DFT results

Compound, Space group, System, Method, Remark, Result
indium gallium zinc oxide, "R3m, no. 160", "Ca-for-Ga substitution, ordered model, charge -1, no free-carrier scattering, 1e20 defects/cm³", r²SCAN + T-matrix and Boltzmann transport, "this method missed its lab check on dopants that give free carriers; the defect's scattering is probably a little low; the real, disordered material conducts heat much less well", κL ∥ c at 300 K 15.9 W/(m K)
monoclinic gallium oxide, -, "Al-for-Ga substitution neighboring a Sn-for-Ga substitution, charge +1, on the Ga site with 6 O at 1.94 to 2.07 Å, atom: O with 2 Ga at 1.90 to 2.07 Å, 1 Al at 2.05 Å and 1 Sn at 2.11 Å, 2.1 Å from the defect", HSE06 ΔSCF on r²SCAN geometries, such values missed their lab check, O 1s XPS chemical shift vs. the equivalent site in the defect-free crystal 0.75 eV; O 1s core-level binding energy shift relative to the average over O sites in the perfect crystal 0.85 eV
c-boron nitride, -, "H-for-N substitution, charge +1, 1 unpaired electron", HSE06 (partly with r²SCAN force constants) + T-matrix, "not checked against measurements; the defect's scattering is probably a little low; a charged defect's resonance can depend on the cell's size; leaves out scattering by the defect's spin or reorientation; from a small supercell, whose images affect the defect strongly", "lowest resonant phonon-scattering frequency, sharp or broad, from the scattering phase shifts 9.3 THz"
Al8SbAs7, F-43m, "interstitial N, an ordered alloy", DD-RSH-CAM, a lower state may be missing; a charge may not be stable; this method missed its lab check on levels, emission bandwidth at 300 K for hole capture by a center of charge -1 0.37 eV
a-GaZnO (Ga:Zn = 5:1), -, "O atom (bonded to 3 Ga; 2.89 Å from the defect) at interstitial H (charge +1; as a hydroxyl; nearest metals Ga at 2.3 Å, Ga at 2.4 Å, Ga at 2.7 Å, Ga at 2.9 Å and Ga at 3.0 Å)", r2SCAN, such values missed their lab check; a learned potential made the glass, nuclear quadrupole coupling constant C_Q of ¹⁷O 4.94 MHz; EFG tensor asymmetry 0.52
a-GaZnO (Ga:Zn = 1:5), -, "O atom (bonded to 1 Ga and 2 Zn; 3.51 Å from the defect) at an O vacancy (charge 0; the missing O was bonded to 2 Ga and 1 Zn; nearest metals Ga at 1.6 Å, Ga at 1.8 Å, Zn at 2.5 Å, Zn at 3.0 Å and Zn at 3.4 Å)", r2SCAN, such values missed their lab check; a learned potential made the glass, nuclear quadrupole coupling constant C_Q of ¹⁷O 5.73 MHz; EFG tensor asymmetry 0.25
fluorinated bixbyite Y₂O₃(111) with 3.1 F/nm², -, "ligand transfer F* + SiHCl(CH3)2 → Cl* + SiHF(CH3)2, which hands Cl to a top Y atom (originally bonded to 3 O and 3 F), 1.94 nm² cell", r²SCAN+rVV10, this method missed its lab check on barriers, ΔETS (relative to the separated reactants) 0.35 eV; energy barrier of the back reaction from the adsorbed products 1.57 eV
6L MoS₂ (AbA/BcB/CaC/AbA/BcB/AbA), -, "sites lettered from the bottom, anions in capitals", rev-vdW-DF2 with spin-orbit coupling, not checked against measurements, "difference in mean electrostatic potential at the atomic sites (layer 2 minus layer 1, counted from the bottom) -53.0 mV; difference in mean electrostatic potential at the atomic sites (layer 3 minus layer 2, counted from the bottom) -63.2 mV; difference in mean electrostatic potential at the atomic sites (layer 4 minus layer 3, counted from the bottom) -63.3 mV; difference in mean electrostatic potential at the atomic sites (layer 5 minus layer 4, counted from the bottom) -61.6 mV; difference in mean electrostatic potential at the atomic sites (layer 6 minus layer 5, counted from the bottom) 51.2 mV"